BeTa4B3 (No. 38) | r2SCAN meta-GGA | Fermi-level density of states projected onto boron p orbitals: 0.0142 per eV per atom of any kind